Calculated properties

At the HSE06+D3(BJ) level, a chlorine atom occupying a sulfur lattice site (ClS) (next to 3 Hf) in Sn2HfS2Se4 in P3m1, No. 156 (1/8 substitution) (remark: doubtful: it includes the strain energy of another functional's geometry) shows a substitution energy of 0.34 eV.
According to PBEsol, Zr substituting for Ti (next to 4 Pt, 4 Ti and 4 Zn) in Ti3Pt2Zn in Pmma (1 in 12) has a substitution energy of 0.31 eV.
According to PET-MAD-S 1.6 (machine-learned potential), Ag substituting for Mg in Mg2Rh in I4/mcm (1 in 16) has a substitution energy of 0.92 eV.
According to PBEsol, Au substituting for Co in C15 TiCo2 in Fd-3m (1 in 16) has a substitution energy of 0.99 eV.